Computed values

Calculations on CoPt2Ni9 (Cmmm, #65) with DFT-PBE yield a total magnetic moment per atom of 0.72 μB/atom. Calculations on Sr2HfRuO6 (I4/m, #87) (+2% (100) biaxial strain) with RPBE yield a total magnetic moment per atom of 0.20 μB/atom. With optB86b-vdW, we obtain for H4FeMnO4 (P2/m) (remark: not the ground state) a total magnetic moment per atom of 0.90 μB/atom. Calculations on NaMnO2 (P-1, #2) with DFT-HSE06 yield a total magnetic moment per atom of 0.00 μB/atom. Calculations on FePtPdNi (Pmmm, #47) (-3.6% (001) biaxial strain) with LDA (VWN) yield a total magnetic moment per atom of 1.13 μB/atom. Experimentally, BiFeO3 (perovskite) has a saturation moment per atom of 0.01 μB (in a saturating field, 5 K, weak ferromagnetism of canted antiferromagnet, epitaxial film, SQUID magnetometry). With rev-vdW-DF2, we obtain for tetragonal BiFeO3 ((001) in-plane biaxial strain of +4.5%, no out-of-plane cell relaxation) a total magnetic moment per atom of 0.00 μB/atom. Calculations on VPtSSe3 (P3m1) (+3% shear strain between [1-100] and [0001]) with DFT-HSE06 yield a total magnetic moment per atom of 0.25 μB/atom. With PBE0, we obtain for KMnH3 (Pm-3m, #221) a total magnetic moment per atom of 0.00 μB/atom. Calculations on Sc2NiFeO6 (R3, #146) with rev-vdW-DF2+U yield a total magnetic moment per atom of 0.19 μB/atom. In the lab, Fe (bct, I4/mmm) shows a saturation moment per atom of 2.2 μB (40 K, 0.8 nm film on MgO(001), Au capped, polarised neutron reflection). Calculations on Fe (I4/mmm, #139) (-1.5% (001) biaxial strain) with DFT-PBEsol yield a total magnetic moment per atom of 0.00 μB/atom. With HSEsol, we obtain for La2FeVS6 (Fm-3m, #225) a total magnetic moment per atom of 0.67 μB/atom. Calculations on Ru2CoNi (P3m1, #156) (fixed Ru2IrNi cell) with DFT-PBE yield a total magnetic moment per atom of 0.55 μB/atom. Calculations on Mn3Fe3Ga2 (C2/m, #12) with DFT-r2SCAN yield a total magnetic moment per atom of 1.60 μB/atom. Calculations on MnCdTe2 (R3m) (spins ferromagnetic) with DFT-PBEsol yield a total magnetic moment per atom of 1.25 μB/atom. With DFT (LDA), we obtain for Ba2FeNbO6 (P4/mmm, #123) (remark: not the ground state) a total magnetic moment per atom of 0.37 μB/atom. With DFT-PBE, we obtain for ScNi5 (P6/mmm) (-2.4% uniaxial strain along [0001]) a total magnetic moment per atom of 0.25 μB/atom. With DFT-PBE, we obtain for Mn3Co6Al2Sb (P-3m1, #164) a total magnetic moment per atom of 1.17 μB/atom. With revPBE, we obtain for WFe (Cmmm, #65) (under uniaxial strain of +2% in the [001] direction) a total magnetic moment per atom of 0.00 μB/atom. Calculations on GeVP3 (Pnma, #62) with DFT-PBE yield a total magnetic moment per atom of 0.40 μB/atom. Calculations on Sr2NiWO6 (I4/m) with SCAN yield a total magnetic moment per atom of 0.20 μB/atom. Calculations on La2CoCuSb4 (P-4m2, #115) (+1.5% (001) biaxial strain) with r²SCAN+rVV10 (remark: doubtful) yield a total magnetic moment per atom of 0.23 μB/atom. Calculations on CoAg2Cu (P2/m, #10) (+0.8% (010) biaxial strain) with optB88-vdW yield a total magnetic moment per atom of 0.35 μB/atom. Calculations on NbCrMo4N6 (P3m1, #156) with DFT (LDA) yield a total magnetic moment per atom of 0.00 μB/atom. With DFT-r2SCAN, we obtain for MnLi (Pm-3m, #221) a total magnetic moment per atom of 0.00 μB/atom.